ScNiAs in F-43m, #216 (biaxial ε_∥ = -1.5%, (001) plane) was studied in DFT-r2SCAN, where its minimum optical phonon frequency ω_min at the Γ point (imaginary modes negative) equals 209.4 1/cm, its mean κ_lat (T = 300 K) equals 16.14 W/(m·K), its in-plane (⊥ c) lattice thermal conductivity at 300 K equals 16.62 W/(m·K), its c-axis κ_lat at 300 K equals 15.18 W/(m·K) and its average lattice thermal conductivity of the isotopically pure crystal at 300 K equals 16.67 W/(m·K). SrCo2CuO4 in P4/mmm was studied in SevenNet-l3i5 (machine-learned potential), where its cell volume per atom equals 13.9 Å³/atom. Within HSE06+D3, Ca4ClF3At4 in I-42m, #121 is found to have a D_calc of 5.412 g/cm³, a nearest-neighbor distance averaged over all atoms of 2.718 Å, a unit cell dimension a of 5.888 Å, a lattice parameter c of 19.34 Å, an average distance from F to its 4 nearest neighbors of 2.449 Å and an average distance from Cl to its 4 nearest neighbors of 2.643 Å. Within DFT-PBEsol, C15 TiCo2 in Fd-3m, #227 (biaxial ε_∥ = +1%, (110) plane) is found to have a D(E) averaged from about 0.2 eV below to about 0.2 eV above E_F of 1.405 states/eV per atom, a strain energy E_s of 3.270 meV atom⁻¹ and an average of the two in-plane principal stresses (tension taken as positive) of 4.282 GPa. anti-Ruddlesden-Popper Na4OI2 was studied in DFT-HSE06, where its calculated energy band gap equals 3.68 eV. Within r2SCAN+D3(BJ)+SOC, InGa5Te3Se3 in Cm, #8 is found to have a conduction-band effective mass of 0.27 mₑ. In2Ga2PAs3 in P3m1, #156 was studied in DFT-HSE06, where its minimum optical phonon frequency ω_min at the Γ point (imaginary modes negative) equals 41.13 1/cm. Ti3Pd5 in P4/mmm (-1.5% biaxial strain in the (001) plane) was studied in DFT-HSE06, where its cell volume per atom equals 15.1 Å³/atom. CaMg5P4 in P-3m1, #164 (biaxially strained by +2.4% in the (0001) plane, cell otherwise fixed) was studied in DD-r2SCANH, where its calculated energy band gap equals 2.19 eV. Within HSE06+D3(BJ), C2Cl4S2 in P2_1/c, #14 (at 6 GPa) is found to have a cell volume per atom of 17.0 Å³/atom. L12 Ni3Fe in Pm-3m, #221 was studied in DFT-r2SCAN (remark: without LO-TO splitting), where its highest Γ-point phonon frequency equals 292 1/cm. Within DFT-HSE06, SnGe9 in Imm2, #44 is found to have a cell volume per atom of 24.1 Å³/atom. MgZnO2 in R3m, #160 (biaxial ε_∥ = +2%, (0001) plane) was studied in DFT-PBEsol, where its conduction-band effective mass equals 0.23 mₑ. RbAgI2O6 in Pm, #6 (constrained to the RbKI2O6 lattice) was studied in DFT-PBEsol (remark: without LO-TO splitting), where its highest Γ-point phonon frequency equals 758 1/cm. Within DFT-HSE06, Ge5SSeTe3 in Cm, #8 (biaxial ε_∥ = -2%, (001) plane) is found to have a unit cell dimension a of 7.448 Å, a length of lattice vector b of 3.978 Å, a lattice parameter c of 16.86 Å, a D_calc of 5.724 g/cm³, a nearest-neighbor distance averaged over all atoms of 2.656 Å and a d_min(Te–first shell) of 2.779 Å. BaLa2SnO6 in R3, #146 (uniaxial strain ε = -1.5% along [0001]) was studied in DFT-r2SCAN, where its unit cell dimension a equals 6.122 Å, its lattice parameter c equals 15.49 Å, its D_calc equals 6.240 g/cm³, its nearest-neighbor distance averaged over all atoms equals 2.203 Å, its d_min(O–first shell) equals 2.090 Å and its distance from oxygen to the furthest atom in its first coordination sphere equals 2.534 Å. Within DFT-r2SCAN, K4CaSnSe2Te2 in Pm, #6 (constrained to the K4SnPbSe2Te2 lattice) is found to have a nearest-neighbor distance averaged over all atoms of 2.933 Å and an average Ca-site bond length (first coordination sphere) of 2.682 Å. GaAlBAs3 in P3m1 (at 5 GPa) was studied in TM (remark: doubtful: the cell isn't fully relaxed), where its calculated energy band gap equals 0.54 eV. Ti2AuH2 in I4/mmm was studied in DFT-HSE06, where its calculated energy band gap equals 0.00 eV. Within DFT-PBEsol, AuInSb in P3m1, #156 is found to have a bulk modulus of 61 GPa. Within BEEF-vdW, Cd3ZnSTe3 in P3m1, #156 (remark: doubtful: the gap is so narrow that the bands may be inverted) is found to have a conduction-band effective mass of 0.06 mₑ. Within DFT-HSE06, BaSrCuAs2 in Cmc21 (remark: doubtful: this method may have relaxed the cell to another structure than the given one) is found to have a D(E) averaged from about 0.2 eV below to about 0.2 eV above E_F of 0.509 states/eV per atom. Within r2SCAN+D3(BJ), HfNbSe2Te2 in P-3m1 (on the lattice of HfTiSe2Te2) is found to have a nearest-neighbor distance averaged over all atoms of 2.745 Å and a Nb-site bond length averaged over the 6 nearest neighbours of 2.650 Å. Within PBEsol+D3(BJ), CaZn3O4 in Amm2, #38 is found to have a ΔH_f of -1.85 eV per atom.